{"formula": "Hf5Ge3", "sg": "P63/mcm", "case": "(10-10)-oriented surface, terminated by Ge over Hf", "xc": "DFT-r2SCAN", "tensile surface stress averaged over directions [N/m]": 3.3}
{"formula": "C6H2Cl3OTl", "sg": "C2/c", "case": "(001) surface, ending in H over Cl", "xc": "r2SCAN+rVV10", "tensile surface stress averaged over directions [N/m]": 0.1}
{"formula": "Sr3MoO6", "sg": "R-3", "case": "(01-12) surface, ending in Sr over 2 O and Sr", "xc": "DFT-r2SCAN", "tensile surface stress averaged over directions [N/m]": -0.4}
{"formula": "LiCaSb", "sg": "Pnma", "case": "(001)-oriented surface, terminated by Li over Sb", "xc": "DFT-r2SCAN", "tensile surface stress averaged over directions [N/m]": 0.6}
{"formula": "TiTe5", "sg": "Cmcm", "case": "(041)-oriented surface, terminated by Te over Te, half a layer of Ti, Te, 2 Te, Te and 2 Te", "xc": "r2SCAN+rVV10", "tensile surface stress averaged over directions [N/m]": 0.4}
{"formula": "cubic CsGeBr3", "sg": "Pm-3m", "case": "(310) surface, ending in half a plane of Br over CsGeBr", "xc": "r2SCAN+rVV10", "tensile surface stress averaged over directions [N/m]": -0.1}
{"formula": "Nb5Ga3", "sg": "I4/mcm", "case": "(110)-oriented surface, terminated by half a layer of Ga over 2 Nb", "xc": "DFT-r2SCAN", "tensile surface stress averaged over directions [N/m]": 3.4}
{"formula": "AgNO2", "sg": "Imm2", "case": "(100) surface, ending in AgNO2 over AgNO2", "xc": "r2SCAN+rVV10", "tensile surface stress averaged over directions [N/m]": 0.5}
{"formula": "La2Sc2Sn2O", "sg": "I4/mmm", "case": "(001)-oriented surface, terminated by La over Sn", "xc": "DFT-r2SCAN", "tensile surface stress averaged over directions [N/m]": 0.0}
{"formula": "Cu2InGaTe4", "sg": "I-42m", "case": "(001)-oriented surface, terminated by half a layer of Cu over 2 Te", "xc": "r2SCAN+rVV10", "tensile surface stress averaged over directions [N/m]": 0.1}
{"formula": "AgOCN", "sg": "P21/m", "case": "(100) surface, ending in O over C", "xc": "r2SCAN+rVV10", "tensile surface stress averaged over directions [N/m]": 0.1}
{"formula": "Fe2Pd3Au", "sg": "P4/mmm", "case": "(100)-oriented surface, terminated by half a layer of Pd over Fe2Au", "xc": "DFT-r2SCAN", "tensile surface stress averaged over directions [N/m]": 1.2}
{"formula": "VAu2", "sg": "Immm", "case": "(001)-oriented surface, terminated by Au over V", "xc": "DFT-r2SCAN", "tensile surface stress averaged over directions [N/m]": 2.7}
{"formula": "HfNb2C2", "sg": "Immm", "case": "(011) surface, ending in Nb over C", "xc": "DFT-r2SCAN", "tensile surface stress averaged over directions [N/m]": 2.5}
{"formula": "Ba3BiRuIrO9", "sg": "Cc", "case": "(010)-oriented surface, terminated by half a layer of Ba2Bi2O2 over 4 O", "xc": "DFT-r2SCAN", "tensile surface stress averaged over directions [N/m]": 1.2}
{"formula": "ZnWN2", "sg": "P63mc", "case": "(10-10)-oriented surface, terminated by ZnWN2 over ZnWN2", "xc": "DFT-r2SCAN", "tensile surface stress averaged over directions [N/m]": 2.9}
{"formula": "Ru5Pt", "sg": "P-62m", "case": "(10-10) surface, ending in half a plane of RuPt over 2 Ru", "xc": "DFT-r2SCAN", "tensile surface stress averaged over directions [N/m]": 2.5}
{"formula": "alpha-WB", "sg": "I41/amd", "case": "(001)-oriented surface, terminated by B over W", "xc": "DFT-r2SCAN", "tensile surface stress averaged over directions [N/m]": 5.1}
{"formula": "Zn2O(SO4)", "sg": "C2/m", "case": "(100) surface, ending in 2 O over Zn", "xc": "DFT-r2SCAN", "tensile surface stress averaged over directions [N/m]": 1.2}
{"formula": "Ti2Ge3Si", "sg": "Pmma", "case": "(001)-oriented surface, terminated by Ge over Ti, pattern: 1 of 2 that end so", "xc": "DFT-r2SCAN", "tensile surface stress averaged over directions [N/m]": 2.0}
{"formula": "Co3Ge2", "sg": "R-3m", "case": "(10-11)-oriented surface, terminated by CoGe over Ge", "xc": "DFT-r2SCAN", "tensile surface stress averaged over directions [N/m]": 2.0}
{"formula": "NaGe6As6", "sg": "C2/m", "case": "(001)-oriented surface, terminated by half a layer of Na over As", "xc": "DFT-r2SCAN", "tensile surface stress averaged over directions [N/m]": 0.0}
{"formula": "ThAu", "sg": "Cmcm", "case": "(010)-oriented surface, terminated by Th over Au", "xc": "DFT-r2SCAN", "tensile surface stress averaged over directions [N/m]": 0.9}
{"formula": "Sc2Ti2N3", "sg": "C2/m", "case": "(20-1)-oriented surface, terminated by Sc over N", "xc": "DFT-r2SCAN", "tensile surface stress averaged over directions [N/m]": -1.7}